Calculated properties

Compound	Symmetry	Case	Method	Result
Sn2Si	P63/mcm	-	r2SCAN meta-GGA	theoretical density 4.98 g/cc; energy relative to the most stable decomposition products 90 meV per atom; energy of cohesion 3.64 eV/atom
CuNbPtS4	I-4	-	r2SCAN meta-GGA	calculated bandgap 0.62 eV
ScOsO4	I41md	-	HSE06 hybrid DFT	calculated minimum direct energy gap 1.65 eV
W4Zn3	Cm	-	r2SCAN meta-GGA	formation energy 0.02 eV/atom
YFeB	P4/nmm	-	r2SCAN meta-GGA	theoretical density 5.41 g/cc; energy relative to the most stable decomposition products 14 meV per atom; energy of cohesion 5.31 eV/atom; DOS at the Fermi level 0.58 per eV per atom
RuIrSn6	P-1	-	r2SCAN meta-GGA	formation energy -0.14 eV/atom
Na2LiMnH6	Fm-3m	-	r2SCAN meta-GGA	theoretical density 2.04 g/cc; energy relative to the most stable decomposition products 5 meV per atom; energy of cohesion 2.34 eV/atom
Cu3VO6	P-1	-	r2SCAN+rVV10	theoretical density 4.83 g/cc; energy relative to the most stable decomposition products 23 meV per atom; energy of cohesion 4.80 eV/atom
Mg3GaN3	Cc	-	r2SCAN meta-GGA	average volume per atom 12.4 Å³/atom
Mg3Sc2N4	P63/mmc	-	r2SCAN meta-GGA	net spin moment 0.00 μ_B/atom
Ti3RuGa2Ge3	P21	-	r2SCAN meta-GGA	formation energy -0.40 eV/atom
Co5AlSi2	P4/mmm	double counting: fixed, bands: pbesol, kelvin: 600	PBEsol+DMFT at 600 K with a fixed double counting	spectral weight on magnetic ions normalised to the total at the poorer edge of the DMFT energy gap, assigned 0 if there is no gap or a broad band sets it 0.00 %